Simulation summary

the bands' velocities (r2SCAN, with PBEsol's spin-orbit correction) predicts that NaCl-type PaC (spin-orbit: if heavy) has a plasma energy in r2SCAN, with any correction for spin-orbit coupling of 5.43 eV.

the bands' velocities (r2SCAN, with PBEsol's spin-orbit correction) predicts that MoPt2-type WPt<sub>2</sub> (spin-orbit: if heavy) has a plasma energy in r2SCAN, with any correction for spin-orbit coupling of 5.71 eV.